First-principles data

Nb<sub>3</sub>W<sub>6</sub>TaMo<sub>2</sub> (space group Immm, no. 71) by SCAN+rVV10 -> electronic DOS in a window of about ±0.4 eV centered on the Fermi energy 0.446 states/eV per atom, alloy formation enthalpy from the Immm parent compounds NbW<sub>2</sub>Mo and NbW<sub>2</sub>Ta -7.102 meV/atom